Computed values

Within MS-B86bl, trigonal KAsSeO6 (P312, No. 149) is found to have a theoretical smallest direct gap of 3.780 eV.
Within r2SCAN, a neutral missing O atom (V_O) (site 3 of 3) in rhombohedral LiBa5Nb4O15 (R-3m, No. 166) (25-atom supercell) is found to have a density of states within about 0.4 eV of the Fermi level of 0.212 states/eV per atom.
A neutral Si-on-Pd antisite in CoPdSi (P4/nmm) (24-atom cell, from the pure elements) was studied in LDA (remark: doubtful: it includes the strain energy of another functional's geometry), where its defect formation energy equals 0.91 eV.
A Mo dopant on a Zr site (Mo_Zr) (site 4 of 4) in tetragonal ordered Zr0.5Ti0.5N (P4mm, No. 99) (x_Mo = 25%) was studied in HSE06, where its density of states within about 0.4 eV of the Fermi level equals 0.335 states/eV per atom.
Within HSE06+D3(BJ), a Sb dopant on a Si site (Sb_Si) in orthorhombic SiS2 (1/12 substitution) is found to have a theoretical widest gap near the Fermi level of 1.886 eV, a theoretical gap between filled and empty levels of 1.225 eV, a net spin moment of the cell of 1 μB and a largest spin moment on one atom of 0.214 μB.
Within r2SCAN+SOC, the (001) surface of PtSi2 (Pnnm) (12.5 Å film) is found to have a surface energy of 1.40 J/m².
Within SCAN+rVV10, ZrTi2Te6 (P-31m) (remark: doubtful: it includes the strain energy of another functional's geometry) is found to have an energy of formation of -0.82 eV per atom.
A neutral Pt-on-Ge antisite (Pt_Ge) in monoclinic Pt5PdGe2Si (Cm, No. 8) (27-atom supercell) was studied in r2SCAN+D3(BJ), where its density of states within about 0.4 eV of the Fermi level equals 0.382 states/eV per atom.
Within rev-vdW-DF2, monoclinic Li2Mn3Te4 (Cm, No. 8) (remark: doubtful: it includes the strain energy of another functional's geometry) is found to have an energy of formation of -0.24 eV per atom.
A Hf dopant on a Ti site (Hf_Ti) (3-fold site) in hexagonal Ti3ZnC2 (P63/mmc, No. 194) (1/24 substitution) was studied in PBEsol, where its density of states within about 0.4 eV of the Fermi level equals 0.511 states/eV per atom.
Within MGGAC, a (010) film of SrMg5In6 (about 7 Å thick ({110} on the underlying tetragonal axes), with Sn for the outermost In) (remark: doubtful) is found to have a density of states within about 0.2 eV of the Fermi level of 0.520 states/eV per atom.
Within LDA, the (010) surface of BaN6 (P21/m) (6.5 Å film) is found to have an electron affinity of 1.60 eV.
the (001) orthorhombic TiIrGe surface (Pnma, No. 62) (thickness t = 7.3 Å) was studied in HSE06 (remark: doubtful: it includes the strain energy of another functional's geometry), where its surface energy equals 2.31 J/m².
D019 MoIr3 was studied in SOGGA, where its density of states within about 0.4 eV of the Fermi level equals 0.625 states/eV per atom.
Within LDA, tetragonal Mg2Sc2Ir4B (I4/mmm, No. 139) is found to have a theoretical band gap of 0.00 eV.
Within HSE06, a neutral missing Se atom (V_Se) in orthorhombic Ga2SSe2 (Imm2, No. 44) (45-atom supercell) is found to have a mean outward shift of the defect site's first shell of neighbours of -0.121 Å and a largest shift of a host atom of 0.723 Å.